MgCd2SSe2 [P3m1], (11-20) surface, 9.7 Å film | HISS+SOC | calculated band gap: 1.10 eV
RbLiZnS2 [F222] | PET-MAD-S 1.6 (machine-learned potential) | volume per atom: 21.7 Å3/atom
gamma-AlTi, lutetium incorporated on the titanium sublattice (Lu_Ti), substitution level 1/16 | r²SCAN+rVV10 | DOS within ~0.4 eV of E_F: 0.809 states/eV per atom
tetragonal AlAs4GaSiZn [I-4] | PBEsol (remark: doubtful) | one-third of the trace of the high-frequency dielectric tensor: 12.18 | long-wavelength index of refraction (isotropic average): 3.490
ZrSn3Te8 [P2/m] | HSE06+D3(BJ) | DOS within ~0.4 eV of E_F: 0.401 states/eV per atom
tetragonal AlCo2Ge2Si [P-4m2] | LAK (remark: doubtful: it includes the strain energy of another functional's geometry) | formation energy referenced to the P4/nmm phases of CoSiGe and CoAlGe: -14.19 meV/atom
tetragonal CSi4 [I41/amd], (110) facet, film thickness 9.9 Å | PBEsol | surface energy σ: 1.11 J/m²
tetragonal MoTa2 [P4/nmm] | PBEsol | DOS within ~0.4 eV of E_F: 0.915 states/eV per atom
trigonal BIn2NP2 [P3m1], neutral oxygen interstitial (O_i), 24 atoms per supercell, pure elements as reference | LDA (remark: doubtful: it includes the strain energy of another functional's geometry) | E_form: -3.09 eV
tetragonal AcCl4K [P4/mmm], barium incorporated on the potassium sublattice (Ba_K), substitution level 1/4 | HSE06 | calculated width of the largest electronic gap close to E_F: 5.894 eV | calculated HOMO-LUMO energy gap ΔE_HL: 0.000 eV
tetragonal Ba2CuO4 [I4/mmm], (001) facet, film thickness 6.4 Å | WC | surface energy σ: 0.42 J/m²
orthorhombic Ge4HfSc [Amm2] | PBEsol | volume per atom: 17.5 Å3/atom
AgZnPO4 [I-4], Si substituting for P, 1 in 5 | SevenNet-0 (machine-learned potential) | substitution energy E_sub: 0.14 eV
InGa3Se4Te4 [P1] | HSE06 | volume per atom: 29.2 Å3/atom
Yb3Pd4 [R-3], neutral Pd vacancy (site 1 of 3), 28-atom cell, Pd-rich | r2SCAN | E_form: 1.22 eV
rhombohedral AgIrLa2 [R-3m] | SevenNet-0 (machine-learned potential) | ΔH_f: -0.47 eV atom⁻¹